First-principles data

scalar-relativistic Hartree-Fock gives the F + Sb system (two neutral atoms in free space) (lowest state found, E(AB) − E(A) − E(B)) (remark: not checked against measurements) a V(r = 1.8 Å) of -2.088 eV.